Within r2SCAN on r2SCAN+rVV10 geometries, an N atom (bonded to 2 H and N, and to W of the surface; one of 2 alike) of intact adsorbed N2H4 on W(110) (clean surface) (0.88 nm⁻² coverage) is found to have a Bader charge of N (ground state) of -0.87 e, a Bader charge of N (with the core hole, counting its charge) of -1.06 e and an adsorbate's gain of Bader electrons with the core hole (which overstates the charge transfer) of 0.68. Within transition-state theory on rev-vdW-DF2//r2SCAN+rVV10, the reaction Ru(EtCp)2 → Ru(EtCp)* + EtCp* (Ru(EtCp)2 = bis(ethylcyclopentadienyl)ruthenium) at a full inhibitor layer of butanal (bound by butanal → C4H7O* + ½ H2; 5.9 per nm²) on bare Mo(110) slab (at a gas pressure of 10 Pa, in a 1.54 nm² simulation cell) (remark: not checked against measurements; a structure isn't fully relaxed; from a constrained structure, not a true saddle; its electronic state is in doubt; the final products' energy is unknown; with estimated vibrations) is found to have a log10 of the net rate per site in s⁻¹, ignoring competing reactions (150 °C) of -97.9, a log10 of the net rate per site in s⁻¹, ignoring competing reactions (250 °C) of -79.5 and a log10 of the net rate per site in s⁻¹, ignoring competing reactions (350 °C) of -67.0. Within r2SCAN+rVV10, a surface O atom (bonded to 2 Si, and to Mo of the adsorbate; 0.8 Å below the adsorbate-free surface's top heavy atom; one of 2 alike) beside reacted Mo(NMe2)4 (split into C6H18MoN3 (on O) and C2H6N (on Si)) on SiO2 (amorphous, dried, strained and exposed Si, free OH: 1.4/nm²) (0.69 nm⁻² coverage) (remark: one small patch, and a learned potential made the glass; the surface is metastable, as it has a lower form; other products may be lower) is found to have a shortest bond length O-Si of 1.67 Å, a longest bond length O-Si of 1.74 Å and a bond length O-Mo (to the adsorbate) of 2.49 Å. Within PBE0-D3(BJ)//ωB97X-D3(BJ), the gas-phase dissociation MoOCl(NMe2) → MoCl(NMe2) + O (remark: not checked against measurements; a ground state's spin is unsure) is found to have a bond dissociation energy at 0 K of 6.31 eV. A C atom (bonded to 2 O and C) of intact adsorbed CF3COOH on Ru(0001)-(2×2) with 0.25 ML of O in hcp sites (0.99 nm⁻² coverage) was studied in PBEsol ΔSCF on r2SCAN+rVV10 geometries (remark: its lab check passed, but had no case like this), where its core-level C 1s binding energy (from the Fermi level, calibrated to one measured line) equals 287.56 eV. A Hf atom (in C12H27HfO3; bonded to 3 O, and to 2 O of the surface) of the adsorbed product of the step O-H* + Hf(OtBu)4 → O-Hf(OtBu)3* + tBuOH on hydroxylated monoclinic HfO2(-111) surface (2.3 terminal OH/nm², 2.3 bridging OH/nm²) (0.76 nm⁻² coverage) was studied in HSE06 ΔSCF on r2SCAN+rVV10 geometries (remark: its lab check passed, but had no case like this; the product may have lower forms; less sure for a transition metal in a compound), where its core-level Hf 4f7/2 binding-energy shift (relative to the substrate's own line) equals 0.08 eV. the dissociative attachment process e + Ge(O)H2 → O⁻ + GeH2 in the gas phase was studied in ωB97M-V//ωB97X-D3(BJ) (remark: not checked against measurements), where its thermochemical threshold energy at 0 K equals 2.93 eV. Within PBE0-D3(BJ)//ωB97X-D3(BJ), vapor-phase Os(OH)2 splitting into neutral Os(OH) and OH fragments (remark: not checked against measurements; a ground state's spin is unsure) is found to have a bond dissociation energy at 0 K of 4.27 eV.